Calculations on a neutral N vacancy in Ta2NbN3 [P-6] (36-atom cell, from the pure elements) with MACE-MPA-0 (machine-learned potential) yield a defect formation energy of 2.17 eV.
With PBEsol, we obtain for ScAlIn2O6 [R3, no. 146] (remark: doubtful) a hole mass (harmonic mean over directions) of 1.547 m_e.
Calculations on the (11-20) surface of In4AlAs2Sb3 [R3m, no. 160] (6.8 Å thin film) with HSEsol yield a calculated smallest direct gap of 1.042 eV.
With PET-MAD-S 1.6 (machine-learned potential), we obtain for GeSb2Se4 [R3m, no. 160] (remark: doubtful: it includes the strain energy of another functional's geometry) an energy of formation of -0.21 eV per atom.
With PBE, we obtain for WP (tungsten phosphide) [P-6m2, no. 187] (remark: doubtful: it includes the strain energy of another functional's geometry) an energy of formation of -0.38 eV per atom.
Calculations on the (11-20) surface of α-AgGaO2 [R-3m] (4.5 Å film) with HSE06@PBE yield an ionization potential of 6.32 eV.
Calculations on a free-standing 2D crystal of GeBi2Te4 [R-3m, no. 166] (1-layer-thick film) with LDA yield an electron affinity of 4.30 eV.
Calculations on a neutral vacancy on the S sublattice (V_S) (next to 3 Hf) in HfSnS2Se2 [P3m1, no. 156] (24-atom cell, μi = μi(pure element)) with MACE-MPA-0 (machine-learned potential) (remark: doubtful: it includes the strain energy of another functional's geometry) yield a defect formation energy of 3.45 eV.
Calculations on TaMo3N4 [C2/m, no. 12] with optB86b-vdW yield a density of states within about 0.4 eV of the Fermi level of 0.439 states/eV per atom.
With PBEsol, we obtain for the (110) surface of NaTlGeF6 [F-43m, no. 216] (11.7 Å thin film) an ionization potential of 7.47 eV.
With PBE, we obtain for WC-type niobium nitride ((0001) biaxial strain, ε∥ = -0.5%) a density of states within about 0.4 eV of the Fermi level of 0.121 states/eV per atom.
With PBE+D3(BJ), we obtain for WMoS4 [P-6m2, no. 187] a bulk modulus of 64 GPa.
With PBEsol, we obtain for the neutral H interstitial (H_i) in SnGe3 [R3m, no. 160] (28-atom cell, Sn-rich growth conditions) a defect formation energy of 1.07 eV.
With PBE+D3(BJ), we obtain for TaPtAs2Br2 [Pm, no. 6] a mean spacing of the layers of 6.938 Å.
With r2SCAN+rVV10, we obtain for the (100) surface of ThOSe (thorium oxyselenide) [P4/nmm, no. 129] (4.0 Å thin film) (remark: doubtful: it includes the strain energy of another functional's geometry) a surface energy of 0.78 J/m².
Calculations on ilmenite-type MgSnO3 [R-3] with PBEsol yield a volume of 11.4 Å³ per atom.
Calculations on Sb substituting for Si in chalcopyrite ZnSiAs2 [I-42d] (1 in 8) with r2SCAN yield a lattice constant a of 5.647 Å, a lattice constant c of 11.07 Å, a mean distance from the doped site to its 4 nearest neighbours of 2.670 Å and a change in volume per atom of 2.803 %.
Calculations on the (010) surface of BiSb (bismuth antimonide) [P2_1/m, no. 11] (11.2 Å thin film) with HSEsol yield an ionization potential of 4.73 eV.
Calculations on Sn substituting for In (site 3 of 3) in In3Al3AsSb5 [Pmm2] (1 in 6) with r2SCAN yield a calculated widest gap near the Fermi level of 0.239 eV and a calculated gap between filled and empty levels of 0.000 eV.
With LDA, we obtain for SnGe2SeTe2 [Cm, no. 8] a calculated widest gap near the Fermi level of 0.398 eV and a calculated gap between filled and empty levels of 0.398 eV.
With LDA, we obtain for the (010) surface of Pb4SnS5 [Immm] (5.8 Å film) a calculated smallest direct gap of 1.212 eV.
Calculations on N substituting for C (next to 3 Si and 1 Ta) in TaSiC2 [P63mc] (1 in 16) with PBEsol yield a substitution energy of -1.19 eV.
Calculations on the (001) surface of FeTi2S2Se2 [C2/m, no. 12] (5.2 Å thin film) with PBEsol (remark: doubtful) yield a surface energy of 1.31 J/m².
Calculations on NbWTi2O8 [Cmmm, no. 65] with SCAN yield a density of states within about 0.4 eV of the Fermi level of 0.474 states/eV per atom.